DFT results

Compound & Case & Functional & Remark & Result \\
\hline
α-cristobalite SiO2(101) with 4.9 single silanols per nm² & reaction O-W(NtBu)2(NMe2)* + H2 → O-WH(NtBu)2* + HNMe2 (co-reactant's ligand exchange; following O-H* + W(NtBu)2(NMe2)2 → O-W(NtBu)2(NMe2)* + HNMe2; the grafted W is bonded to one O of the surface), 1.63 nm² cell & RPBE//r2SCAN+rVV10 & r2SCAN+rVV10 missed its lab check on barriers & E(TS) − E(adsorbed reactants) 1.70 eV; transition-state energy relative to the separated reactants 1.70 eV; reverse energy barrier from the product state before desorption 1.40 eV \\
Br-terminated Ge(111) with one Br per top-layer Ge atom & etch step Cl2(g) → Cl (on a further Br) + Cl (on a further Ge), with the surface's Ge-Br parted, which frees BrCl (the first reaction of Cl2 near the Ge-Ge back bond of (*Ge)3GeBr), 1.25 nm² supercell & RPBE//r2SCAN+rVV10 & r2SCAN+rVV10 missed its lab check on barriers; another bond may react more easily & forward activation barrier starting from the adsorbed reactant 2.32 eV; transition-state energy relative to the separated reactants 2.40 eV; backward reaction barrier 2.70 eV; maximum energy climb along the reaction path, from any state to a later one 2.40 eV \\
2×1-reconstructed Si(100) surface with each dimer atom capped by a single hydrogen atom & reaction Si-H* + Mg(EtCp)2 → Si-Mg(EtCp)* + EtCpH (ligand exchange on a hydrogen-ended surface), cell area 1.18 nm² & RPBE//r2SCAN+rVV10 & not checked against measurements & E(TS) − E(adsorbed reactants) 1.60 eV; transition-state energy relative to the separated reactants 2.09 eV; reverse energy barrier from the product state before desorption 0.90 eV; overall activation energy (maximum energy increase from any state to any later state, including desorption) 2.09 eV \\
β-Si$_3$N$_4$(0001) surface with 6.0 NH$_2$ and 6.0 NH groups per nm² & etch step (*N)2(*NH)SiF + HF(g) + H2O(g) → (*N)2SiF2···*NH2 + H2O(g) (HF adding across the Si-N back bond (to *NH), with H2O as the proton's relay), 1.50 nm² supercell & r2SCAN+rVV10 & this method missed its lab check on barriers; a lower path may exist & forward activation barrier starting from the adsorbed reactant 1.49 eV; transition-state energy relative to the separated reactants 0.06 eV; E$_a$,rev (from an intermediate) 0.93 eV; overall energy barrier, desorption included (largest energy rise from any state to any later state) 1.50 eV \\
clean Si(001)-2×1, strained by +3.0% in its plane & reaction Ge (adatom) + Si (top layer) → Ge (top layer) + Si (adatom) (an adatom's exchange into the top layer), 2.51 nm² cell & RPBE//r2SCAN+rVV10 & not checked against measurements; a bare dimer is flat rather than buckled in some state; on this stretched face a flat dimer may be lower & activation barrier, largest rise from a minimum to a saddle 1.52 eV \\